We ran HSE06 on the Cu_Ge defect in Ge (germanium) (at the measured lattice, charge -2, spin 1/2, about Cs symmetry, nucleus: Ge with 1 Cu at 2.30 Å and 3 Ge at 2.43 to 2.47 Å, 3.73 Å from the atom with the most spin, mean of 2 alike) (remark: probably depends on the cell's size; sensitive to the k-mesh; the isotropic part lacks core polarization) and found that its isotropic ⁷³Ge hyperfine coupling a is -21.4 MHz and its axial ⁷³Ge hyperfine coupling b (A∥ = a + 2b) is -2.37 MHz.